Simulation summary

Formula  Symmetry  System  Method  ΔH$_{sol}$(Pt on Mo site) [eV]  Solution energy of Pt on the Mo site at saturation [eV]  Volume change per Pt atom substituting for Mo [Å3]
Mo3N2  R-3m  dilute Pt solute  r2SCAN meta-GGA  0.49  1.19  1.0